Crystal & Space group & Case & Functional & Remark & Result \\
\hline
GaAl$_{3}$PAs$_{3}$ & Amm2, No. 38 & Sn$_{As}$ (next to 4 Al), substituted fraction x = 1/18 & r2SCAN & - & lattice constant a 3.992 Å; lattice constant b 8.009 Å; lattice constant c 11.27 Å; mean distance from the doped site to its 4 nearest neighbours 2.590 Å; change in volume per atom 1.246 % \\
intermetallic Nb$_{8}$Fe(001) surface & Fmmm, No. 69 & slab thickness = 6.8 Å & HSE06 & - & magnetic moment 0.15 μB per atom \\
vanadium sulfide (V$_{5}$S$_{4}$) & I4/m, No. 87 & Sb$_{V}$ (12-fold site), substituted fraction x = 1/15 & r2SCAN & - & lattice constant a 9.139 Å; lattice constant c 3.100 Å; mean distance from the doped site to its 12 nearest neighbours 2.714 Å; change in volume per atom 2.511 % \\
intermetallic ScZrRuIn & P4mm, No. 99 & Hf$_{Sc}$, substituted fraction x = 1/8 & r²SCAN+D3(BJ)-ATM & doubtful & net spin moment of the cell 0.247 μB; largest spin moment on one atom 0.016 μB \\
lead tin sulfide (Pb$_{3}$SnS$_{4}$) & Amm2, No. 38 & Sn$_{S}^{×}$ (next to 3 Pb and 2 Sn), 24 atoms per supercell & LDA & - & net spin moment of the cell 0.015 μB; largest spin moment on one atom 0.003 μB \\
Cd$_{4}$ZnS$_{4}$Te & Cm, No. 8 & v$_{S}^{×}$ (site 4 of 4), 30 atoms per supercell & LDA & - & calculated gap between filled and empty levels 0.000 eV \\
MgLaPdSi2 & I-4m2 & - & r2SCAN & - & lattice constant a 4.224 Å; lattice constant c 10.84 Å; density 5.596 g/cm³; mean distance to the nearest neighbour 2.636 Å; shortest distance between two atoms 2.380 Å \\
Ge2MgSb7Te14 & Pm & close pair & HSE06 & doubtful: it includes the strain energy of another functional's geometry & interaction energy of the pair (negative for attraction) 0.309 eV \\
NaLiWO4 & R3 & - & PBEsol & doubtful: the cell isn't fully relaxed & longitudinal speed of sound in a polycrystal 3.349 km/s; transverse speed of sound in a polycrystal 1.517 km/s; elastic Debye temperature 202.9 K \\
intermetallic UHg$_{2}$(10$\bar{1}$0) surface & P6/mmm, No. 191 & slab thickness = 4.4 Å & LDA & - & density of states within about 0.2 eV of the Fermi level 2.473 states/eV per atom; spin polarisation near the Fermi level 48.69 %; largest spin moment on one atom 2.640 μB \\
LuVO3 & Pnma & (100) surface, 8.3 Å film & r2SCAN & doubtful: the result may have an error that comes from the set-up or the analysis & largest spin moment on one atom 1.608 μB \\
Zn$_{7}$S$_{6}$Se & R3m, No. 160 & v$_{S}^{×}$ (site 4 of 6), 42-atom supercell, referenced to the pure elements & PBEsol & - & formation energy 3.74 eV \\
CaAsP$_{2}$ & P$\bar{1}$, No. 2 & - & HSE06 & - & shear modulus (Hill average) 31.47 GPa; Young's modulus (Hill average) 78.66 GPa; Poisson's ratio (Hill average) 0.250; longitudinal speed of sound in a polycrystal 5.253 km/s; transverse speed of sound in a polycrystal 3.034 km/s; elastic Debye temperature 360.7 K \\
MgZn$_{3}$Si$_{2}$O$_{8}$ & Imm2, No. 44 & Au$_{Mg}$, substituted fraction x = 1/4 & DD-r²SCANH & - & calculated widest gap near the Fermi level 2.723 eV; calculated gap between filled and empty levels 2.517 eV; net spin moment of the cell 1 μB; largest spin moment on one atom 0.459 μB \\
cobalt germanide (Co$_{3}$Ge$_{4}$) & C2/m, No. 12 & - & SG4 & - & volume 13.6 Å³ per atom \\
intermetallic Lu$_{3}$NiPd$_{2}$Pb$_{3}$ & P$\bar{6}$, No. 174 & - & r2SCAN & - & volume 21.2 Å³ per atom \\